formula, case, functional, remark, "band velocity relative to the undoped band's (corrected for the array's band folding, at the Fermi surface)", spectral weight kept by the unfolded band (at the Fermi surface) [%], share of the band on Se (at the Fermi surface) [%], share of the band on the replaced atom before doping (at the Fermi surface) [%]
InSb (F-43m) with Se on 6.25% of the Sb sites (9.0×10²⁰ cm⁻³), "periodic array of neutral dopants, at the undoped r2SCAN+rVV10 lattice, no spin-orbit coupling", DFT (r2SCAN), not checked against measurements, 0.94, 75, 4.6, 2.9